Computed values

PBEsol on r²SCAN geometries gives Ag substituting for Ti in amorphous TiN (averaged over sites) (remark: not checked against measurements; a learned potential made the glass; some hops differ from the host atom's; sites were chosen for an easy hop of the host's atom) a binding energy to a neighboring Ti vacancy (positive = attractive) of -0.12 eV. RPBE on r²SCAN geometries predicts that Au substituting for Ti in amorphous TiSi (averaged over sites) (remark: not checked against measurements; a learned potential made the glass; some hops differ from the host atom's; only 1 site gave a value; sites were chosen for an easy hop of the host's atom) has a binding energy to a neighboring Ti vacancy (positive = attractive) of 0.51 eV and an Ea(vacancy hop) − Ea(Ti self-hop), from barrier difference minus vacancy binding of -0.80 eV. PBEsol on r²SCAN geometries predicts that Rh substituting for Ti in amorphous Ti38B25N37 (averaged over sites) (remark: not checked against measurements; a learned potential made the glass; some hops differ from the host atom's; sites were chosen for an easy hop of the host's atom) has a binding energy to a neighboring Ti vacancy (positive = attractive) of -0.27 eV and an Ea(vacancy hop) − Ea(Ti self-hop), from barrier difference minus vacancy binding of 0.47 eV. r²SCAN predicts that Nb on Ti's site in amorphous TiN (mean over sites) (remark: not checked against measurements; a learned potential made the glass; only 2 sites gave a value; sites were chosen for an easy hop of the host's atom) has a binding energy to a neighboring Ti vacancy (positive = attractive) of 0.01 eV and an Ea(vacancy hop) − Ea(Ti self-hop), from barrier difference minus vacancy binding of 0.52 eV.